Compound; Symmetry; Functional; Energy of mixing from HfS2 and ZrS2 in the R-3m structure [meV/atom]; Hole mass (harmonic mean over directions) [m_e]
ordered Hf₀.₂₅Zr₀.₇₅S₂; R3̄m, rhombohedral; rev-vdW-DF2; 0.572; 0.729